Calculated properties

KAgHfS₃ (space group P2₁/m, no. 11); r2SCAN shifted to the HSE06 gap; calculated absorption onset energy minus bandgap: 0.73 eV; lowest photon energy with direct absorption coefficient α_dir ≥ 10 μm⁻¹: 3.28 eV; α_dir(589 nm): 0.31 per μm; ideal PCE at 0.5 μm absorber thickness (direct transitions only): 12.0 %
Sr₄BiS₂ (space group Cmcm, no. 63); r2SCAN+rVV10; calculated minimum vertical gap between the valence and conduction bands: 0.50 eV; calculated Eg (with SOC): 0.37 eV